| Formula | System | Functional | Remark | Vacancy-mechanism activation energy referenced to Ta self-diffusion, ΔE_m − E_b with E_b positive for attraction [eV] |
|---|---|---|---|---|
| Nb on Ta's site in amorphous Cu50Ta50 | mean over sites | RPBE on r²SCAN geometries | the same calculation in r2SCAN missed its lab check; a learned potential made the glass; only 2 sites gave a value; sites were chosen for an easy hop of the host's atom | -0.07 |
| Sb substituting for Ta in amorphous Ru37Ta37N26 | mean across local environments, one per site | PBEsol on r²SCAN geometries | not checked against measurements; a learned potential made the glass; some hops differ from the host atom's; some hops end in hardly any well; only 2 sites gave a value; sites were chosen for an easy hop of the host's atom | -1.18 |